{"compound": "diamond cubic Sn", "observed": "density = 5.76 g/cm³ (gray)", "method": "PBE", "remark": "doubtful", "mass per unit volume [g cm⁻³]": 5.355}
{"compound": "Mo5Ge3", "space_group": "P63/mcm", "method": "PBEsol", "average DOS within approximately ±0.4 eV of the Fermi level [states/eV per atom]": 0.838}
{"compound": "NbSi₂C₃", "space_group": "P3m1, no. 156", "method": "r²SCAN", "E_f [eV/atom]": -0.1}
{"compound": "NbPO₅", "space_group": "P4/nmm, no. 129", "system": "-3% biaxial (001) strain at constant perpendicular cell length", "method": "PBE", "frequency of the lowest Γ-point optical mode (negative values denote imaginary frequencies) [cm⁻¹]": -109.8}